DFT results

According to vdW-DF-cx, a nanosheet of KOsOBr4 in C2/m (1 layer) has a theoretical E_gap of 0.00 eV.
According to WC, Co3RhAs4P4 in P1 (remark: doubtful) has an electron band mass of 0.56 m_e.
According to HISS, Ag5Cu4 in P31m has a N(E) within ~0.4 eV of EF of 0.246 states/eV per atom.
According to DFT-PBEsol, Nb2W8Mo in C2/m has an average volume per atom of 15.9 Å³ per atom.